GePt3S4 [Pmmm]; DFT-LDA; DOS near EF (about ±0.2 eV) 0.198 states/eV per atom
NiCo2Fe2 [C2/m, monoclinic], external pressure of 10 GPa; r²SCAN; DOS near EF (about ±0.2 eV) 0.662 states/eV per atom; near-EF spin polarization -61.47 %; highest spin magnetic moment among all atomic sites 2.799 μ_B
GaAgPtIn [F-43m, cubic], cell parameters taken from MgPtAgGa; GGA-PBE; DOS near EF (about ±0.2 eV) 0.291 states/eV per atom; average vF 7.647 10⁵ m/s
PtNi3Si4 [Pm, monoclinic], under +2.25% shear between [100] and [010]; WC; DOS near EF (about ±0.2 eV) 0.306 states/eV per atom
Ta2NbWC4 [R3m], +3% shear strain between [1-100] and [11-20]; revPBE; DOS near EF (about ±0.2 eV) 0.344 states/eV per atom
Zn2VGe [P4/mmm, tetragonal], cell parameters taken from HfZn2Ge; r²SCAN; DOS near EF (about ±0.2 eV) 0.562 states/eV per atom; average vF 4.451 10⁵ m/s; near-EF spin polarization 53.55 %; highest spin magnetic moment among all atomic sites 2.085 μ_B
SnCoAg2 [P4/nmm, tetragonal]; MS2; DOS near EF (about ±0.2 eV) 0.347 states/eV per atom
K2CuFeBr6 [P4/mmm]; GGA-PBEsol; DOS near EF (about ±0.2 eV) 0.591 states/eV per atom; near-EF spin polarization -51.57 %; highest spin magnetic moment among all atomic sites 3.579 μ_B
ordered W0.5Mo0.5N [P-3m1, trigonal], (0001) plane strained biaxially by -0.5%; GGA-PBE; DOS near EF (about ±0.2 eV) 0.448 states/eV per atom; average vF 7.255 10⁵ m/s; total energy per atom referenced to zero strain 1.258 meV per atom; mean in-plane normal stress in the tension-positive convention -3.398 GPa
Th2AsN2 [I4/mmm, tetragonal], external pressure of 2 GPa; r2SCAN+SOC; DOS near EF (about ±0.2 eV) 0.509 states/eV per atom
cubic tin monophosphide; GGA-PBE; DOS near EF (about ±0.2 eV) 0.326 states/eV per atom; average vF 13.68 10⁵ m/s
VTiSi4 [F222, orthorhombic], cell parameters taken from TiNbSi4; r²SCAN; DOS near EF (about ±0.2 eV) 0.328 states/eV per atom
Ge5C [P3m1, trigonal]; LAK; DOS near EF (about ±0.2 eV) 0.080 states/eV per atom
dyscrasite (Ag3Sb) [Pmm2, orthorhombic], (001) plane strained biaxially by +0.5%; GGA-PBEsol; DOS near EF (about ±0.2 eV) 0.282 states/eV per atom; average vF 9.578 10⁵ m/s; total energy per atom referenced to zero strain 0.288 meV per atom; mean in-plane normal stress in the tension-positive convention 0.506 GPa
C11b tungsten disilicide, uniaxially strained by -3.6% along [001]; r2SCAN+SOC; DOS near EF (about ±0.2 eV) 0.070 states/eV per atom
SnHg2Se2Te [P3m1, trigonal], external pressure of 1.5 GPa; vdW-DF2; DOS near EF (about ±0.2 eV) 0.228 states/eV per atom
Sn4Pb4CuAu [C2, monoclinic], (001) plane strained biaxially by -1%; GGA-PBE; DOS near EF (about ±0.2 eV) 0.479 states/eV per atom; total energy per atom referenced to zero strain 1.294 meV per atom; mean in-plane normal stress in the tension-positive convention -0.758 GPa
Pt6GeSi2 [P-62m, hexagonal]; r²SCAN; DOS near EF (about ±0.2 eV) 0.209 states/eV per atom
VTi3Si4 [Pmmm], +0.5% biaxial strain in the (001) plane; r²SCAN; DOS near EF (about ±0.2 eV) 0.591 states/eV per atom; total energy per atom referenced to zero strain 0.419 meV per atom; mean in-plane normal stress in the tension-positive convention 0.870 GPa
hcp iridium [P63/mmc, hexagonal], (0001) biaxial strain, ε∥ = +2%, ε⊥ = 0; GGA-PBEsol; DOS near EF (about ±0.2 eV) 1.272 states/eV per atom; total energy per atom referenced to zero strain 28.96 meV per atom; mean in-plane normal stress in the tension-positive convention 15.64 GPa
dicalcium cuprate [Immm, orthorhombic], under +2.4% shear between [001] and [100]; GGA-PBEsol; DOS near EF (about ±0.2 eV) 0.117 states/eV per atom; total energy per atom referenced to zero strain 1.059 meV per atom; τ 1.145 GPa
copper; PBE+D3(BJ); DOS near EF (about ±0.2 eV) 0.296 states/eV per atom; average vF 10.94 10⁵ m/s
AlCrMoC [P63mc, hexagonal]; GGA-PBE; DOS near EF (about ±0.2 eV) 0.668 states/eV per atom
RuMg3C4 [Immm, orthorhombic]; r²SCAN; DOS near EF (about ±0.2 eV) 0.355 states/eV per atom